CoSi2 in R-3m, Pd substituting for Co, -1% (111) epitaxial strain, dopant fraction 1/8 by DFT (LDA) (remark: doubtful: it includes the strain energy of another functional's geometry) -> substitution energy 0.92 eV
SnSi5Ge6 in Pm, Al substituting for Si (site 4 of 5), 1 out of 10 by DFT-PBE -> substitution energy 0.22 eV
Fe4AsP in P4mm, Sn substituting for As, 1 out of 4 by DFT-PBE (remark: not the ground state) -> substitution energy 1.49 eV
FePd in R-3m, Co substituting for Fe, 1 out of 16 by PET-OMat-S (machine-learned potential) -> substitution energy 0.11 eV
Zr3VN4 in P4/mmm, Ta substituting for V, 1 in 4 by DFT-PBE -> substitution energy 0.17 eV
SnGe2SeTe2 in P3m1, Sb substituting for Ge (3-fold site), 1 out of 8 by PW91 (remark: doubtful: it includes the strain energy of another functional's geometry) -> substitution energy 0.64 eV
W3MoS4Se4 in P3m1, As substituting for S (site 3 of 4), 1 in 12 by DFT-PBE (remark: doubtful: it includes the strain energy of another functional's geometry) -> substitution energy 1.97 eV
Cd4SeTe3 in Pm, Ga substituting for Cd (site 2 of 4), 1 out of 16 by PET-OMAD-S (machine-learned potential) -> substitution energy 0.58 eV
Au3Cu5Sn8 in P2/m, Pb substituting for Sn (site 3 of 4), 1 out of 16 by DFT-r2SCAN -> substitution energy 0.23 eV
Al4P2AsSb in R3m, Te substituting for Sb, 1 out of 4 by DFT-r2SCAN -> substitution energy 0.26 eV
NbMoB4 in P6/mmm, Ta substituting for Nb, 1 out of 4 by PET-OMAD-S (machine-learned potential) -> substitution energy 0.14 eV
Al2InGaP3As in Cm, Cd substituting for Al (next to 2 As and 2 P), 1 out of 12 by r2SCAN+D3(BJ)-ATM -> substitution energy 2.07 eV
Sn3GeO8 in Immm, N substituting for O (site 3 of 3), 1 in 16 by SevenNet-l3i5 (machine-learned potential) -> substitution energy 4.59 eV
rock-salt TiC in Fm-3m, O substituting for C, 1 in 16 by DFT-r2SCAN -> substitution energy -4.46 eV
Cs2ZnBr4 in Pnma, Te substituting for Br (site 3 of 3), 1 out of 16 by rSCAN (remark: doubtful: it includes the strain energy of another functional's geometry) -> substitution energy 2.64 eV
rhombohedral BiFeO3 in R3c, Mn substituting for Fe, 1 out of 6 by DFT-PBEsol (remark: doubtful) -> substitution energy -0.93 eV
In5AlN6 in P3m1, Sn substituting for In (site 1 of 5), 1 out of 15 by PET-OMAD-S (machine-learned potential) -> substitution energy -0.06 eV
Zr2CS MAX phase in P63/mmc, Sc substituting for Zr, 1 in 16 by DFT-PBEsol -> substitution energy 0.02 eV
Al2Se2ClBr in Pmm2, S substituting for Br, -1.2% biaxial strain in the (001) plane (indexed on the ordered cell), 1 in 4 by PBE+D3(BJ) -> substitution energy 1.28 eV
trigonal Te in P3121, substitutional I atom, 1 out of 27 by DFT-r2SCAN (remark: doubtful: it includes the strain energy of another functional's geometry) -> substitution energy 0.33 eV
PtPdSi in I-4m2, Au substituting for Pd, 1 in 8 by DFT-PBE (remark: doubtful: it includes the strain energy of another functional's geometry) -> substitution energy 1.43 eV
InB3P2Sb2 in R3m, Cd substituting for In, 1 out of 4 by PW91 (remark: doubtful: it includes the strain energy of another functional's geometry) -> substitution energy -0.18 eV
GeC in Cm, In substituting for Ge (site 5 of 5), 1 out of 15 by DFT-r2SCAN -> substitution energy 2.36 eV
GeSi11 in P1, As substituting for Si (site 4 of 6), 1 out of 33 by DFT-PBE -> substitution energy 0.52 eV
rhombohedral perovskite KNbO3, Ta substituting for Nb, 1 out of 7 by WC (remark: doubtful: it includes the strain energy of another functional's geometry) -> substitution energy -0.78 eV
TiHfCN in P4mm, P substituting for N (next to 1 Hf and 5 Ti), 1 out of 8 by MACE-MPA-0 (machine-learned potential) -> substitution energy 2.84 eV
HfCoNiSi2 in I-4m2, Cu substituting for Si, 1 out of 10 by r2SCAN+rVV10 (remark: doubtful: it includes the strain energy of another functional's geometry) -> substitution energy 2.09 eV
NiBr2, Te substituting for Br in a sheet, 1 out of 24 by DFT-r2SCAN -> substitution energy 2.16 eV
GaB2As3 in P3m1, C substituting for B (site 1 of 2), 1 out of 8 by DFT-PBEsol -> substitution energy 2.71 eV
FePtNi6 in Fm-3m, Co substituting for Pt, 1 out of 4 by MACE-MPA-0 (machine-learned potential) -> substitution energy 0.21 eV
Na5Cl4Br in C2/m, K substituting for Na (site 3 of 3), 1 out of 15 by DFT-r2SCAN -> substitution energy -0.03 eV
Heusler ScCu2In in Fm-3m, Pb substituting for In, 1 out of 8 by DFT-PBE (remark: doubtful) -> substitution energy 0.56 eV